Calculated properties

HfP2S6 [#43], arsenic at the phosphorus position (As_P), 1 in 8
functional: HSE
calculated largest spacing between adjacent energy levels near the Fermi level: 3.076 eV
calculated energy gap between occupied and unoccupied states: 3.076 eV